First-principles data

compound	symmetry	functional	result
orthorhombic Rh$_3$BiTe	Pmc2$_1$	DFT-r2SCAN	Rh 4d electron count per atom (filled states) 8.4; DOS-weighted average of E − E$_F$ over occupied Rh 4d states -2.44 eV; Bi 6s electron count per atom (filled states) 1.7; DOS-weighted average of E − E$_F$ over occupied Bi 6s states -11.83 eV; Bi 6p electron count per atom (filled states) 3.0; DOS-weighted average of E − E$_F$ over occupied Bi 6p states -4.13 eV
monoclinic C$_{12}$H$_{18}$O$_5$	Pc	DFT-HSE06	computed minimum direct band gap 4.70 eV; computed E$_g$^SOC 4.70 eV
triclinic C$_{12}$H$_{14}$N$_2$OS	P$\bar{1}$	r2SCAN+rVV10 shifted to the HSE06 gap	absorption threshold for vertical transitions at α = 1 μm⁻¹ 4.20 eV; computed onset–gap separation (E$_{onset}$ − E$_{gap}$) 0.05 eV; absorption threshold for vertical transitions at α = 10 μm⁻¹ 4.23 eV; α at 589 nm (direct transitions only) 0.00 per μm; ideal PCE at 0.5 μm absorber thickness (direct transitions only) 0.0 %
monoclinic PdGeSe$_3$	C2/m	r2SCAN+rVV10	bulk elastic modulus 27 GPa
orthorhombic Sr$_2$Ir$_3$As$_4$	Fmmm	DFT-r2SCAN	imaginary part of the interband dielectric function at 0.5 eV 6.4; imaginary part of the interband dielectric function at 0.75 eV 3.0; imaginary part of the interband dielectric function at 1 eV 6.6; imaginary part of the interband dielectric function at 1.25 eV 8.3; imaginary part of the interband dielectric function at 1.5 eV 8.1; imaginary part of the interband dielectric function at 2 eV 13
monoclinic MoP$_4$O$_{12}$	C2/c	DFT-HSE06	computed minimum direct band gap 2.23 eV
tetragonal ZrNb$_2$Ga$_2$	P4/mbm	DFT-r2SCAN	resistivity × MFP, worst axis 20.5 ×10⁻¹⁶ Ω m²
ZrMnGe	P4/nmm	DFT-r2SCAN	unscreened plasma frequency 3.57 eV; root mean square (RMS) electron velocity on the Fermi surface 4.46 ×10⁵ m/s; ρ$_0$ × λ 18.6 ×10⁻¹⁶ Ω m²; plasma frequency along the direction where it is lowest 2.92 eV; largest intraband plasma frequency 3.85 eV; electrical resistivity times electron mean free path (ρ·λ) for transport along the best axis 16.1 ×10⁻¹⁶ Ω m²
orthorhombic Cu$_7$Ag	Cmmm	DFT-r2SCAN	modulus of elasticity in shear 46.0 GPa; modulus of elasticity 125 GPa; negative ratio of transverse to axial strain 0.36; density 9.40 g/cm3; bulk modulus of elasticity 152 GPa; universal anisotropy factor A$_U$ 2.8
Sc2SbTe	P4/mmm	r2SCAN+rVV10	CIELAB lightness L* 65; a* (CIELAB colour) 0.00; CIELAB b* (+ yellow, − blue) -2; CIE 1976 a,b chroma 2
hexagonal CrN	P$\bar{6}$m2	DFT-r2SCAN	average QTAIM charge of Cr 1.42 e; average QTAIM charge of N -1.42 e
rhombohedral BaPdAgAu	R3m	DFT-r2SCAN	N(E$_F$) with SOC 0.40 per eV per atom
orthorhombic Sr$_3$Pd$_2$As$_3$	Cmcm	r2SCAN+rVV10	DOS at E$_F$ 0.27 per eV per atom
orthorhombic Y$_2$Cu$_2$Sn	Immm	DFT-r2SCAN	absorption cross section per unit volume of a small sphere in water from 400 to 700 nm 22 μm²/μm³; absorption cross section per unit volume of a small sphere in water from 700 to 1350 nm 5.4 μm²/μm³
rhombohedral RbIn$_2$AcBr$_6$	R3	r2SCAN+rVV10 shifted to the HSE06 gap	refractive index for 589 nm light polarised normal to the c axis 2.04; RI at 589 nm (along c) 2.01
hexagonal Mg$_3$Al$_4$Ge$_2$	P$\bar{6}$2m	DFT-r2SCAN	Al-3p N(E$_F$) per eV per Al atom 0.28; Ge-4s N(E$_F$) per eV per Ge atom 0.069; Ge-4p N(E$_F$) per eV per Ge atom 0.26
C11H20N2O3	P1	r2SCAN+rVV10	N 2p electron count per atom (filled states) 3.5; band center ε_2p − E$_{VBM}$ of occupied N states -5.85 eV
Mn4NiIrAl2	P-4m2	DFT-r2SCAN	imaginary part of the interband dielectric function at 0.5 eV 42; imaginary part of the interband dielectric function at 0.75 eV 32; imaginary part of the interband dielectric function at 1 eV 20; imaginary part of the interband dielectric function at 1.25 eV 18; imaginary part of the interband dielectric function at 1.5 eV 17; imaginary part of the interband dielectric function at 2 eV 17
hexagonal Sc$_6$ZnTe$_2$	P$\bar{6}$2m	DFT-r2SCAN	computed E$_g$^SOC 0.00 eV
orthorhombic Ni$_{14}$ZnAl	Amm2	DFT-r2SCAN	volume magnetization μ$_{0M}$ 0.57 T; spin polarization P at the Fermi energy -67 %
monoclinic K$_2$Ce$_2$MgSe$_6$	C2/m	r2SCAN+rVV10	electron effective mass m$_n$* (density of states) 28 m₀; N$_c$ at 300 K 3.8e+21 cm⁻³; energy separation to the next conduction band 0.00 eV; hole effective mass m$_h$* 2.8 m₀; hole DOS mass m$_{dh}$ 6.9 m₀; VB effective density of states at 300 K 4.5e+20 cm⁻³
orthorhombic Au$_2$GeS$_3$	Cmc2$_1$	DFT-HSE06	computed bandgap 1.65 eV
tetragonal GdPtSi	I4$_1$md	DFT-r2SCAN	modulus of elasticity in shear 44.2 GPa; modulus of elasticity 119 GPa; negative ratio of transverse to axial strain 0.35; density 10.3 g/cm3; bulk modulus of elasticity 127 GPa; universal anisotropy factor A$_U$ 0.09
hexagonal SnI$_2$	P6$_3$mc	r2SCAN+rVV10	hole effective mass in the ab plane 1.4 m₀; hole mass parallel to the c-axis 0.55 m₀